DFT results

CaNi2Ga [P63/mmc], (11-20) surface, 10.2 Å film
functional: r²SCAN
remark: doubtful
average DOS within approximately ±0.2 eV of the Fermi level: 0.751 states/eV per atom

monoclinic ordered In0.25Ga0.75As [Pm, monoclinic], Al substituting for Ga (Al_Ga) (site 1 of 3), substituted fraction x = 1/12
functional: HSE12
theoretical largest energy gap near the Fermi level: 1.202 eV
theoretical highest occupied to lowest unoccupied eigenvalue gap: 1.202 eV
lab value: In0.25Ga0.75As (alloy, F-43m): band gap 1.18 eV (film, strained on GaAs, optical measurement)

monoclinic K2SnSeTe [P21/m, monoclinic]
functional: LDA
electron effective mass m*: 0.34 mₑ

hexagonal Hf2CSe [P63/mmc, hexagonal], (11-20) surface, 8.5 Å thin film
functional: r²SCAN
average nearest-neighbor distance ⟨dNN⟩: 2.344 Å
separation of the film's two opposite outermost atomic planes: 7.567 Å
min. internuclear distance: 2.172 Å

monoclinic Hf3PtSe8 [C2/m, monoclinic], ultrathin sheet, 2L
functional: HSE06+D3
average nearest-neighbor distance ⟨dNN⟩: 2.602 Å
thickness d from the bottommost to the topmost atom: 9.658 Å
average interlayer spacing: 6.374 Å

cubic Fe13Ge3 [Pm-3m, cubic], Cr substituting for Fe (Cr_Fe) (site 2 of 4), substituted fraction x = 1/26
functional: PBEsol+DMFT
max. long-lived d moment (PM state): 2.434 μB
highest instantaneous on-site magnetic moment of the d electrons: 2.659 μB

orthorhombic NiB [Cmcm, orthorhombic], Li substituting for Ni (Li_Ni), substituted fraction x = 1/12
functional: r2SCAN+rVV10
ΔE_sub: 0.76 eV

rhombohedral InAu2SbBi2 [R3m, rhombohedral], (11-20) surface, 4.7 Å thin film
functional: GGA-PBEsol
ionization energy: 4.08 eV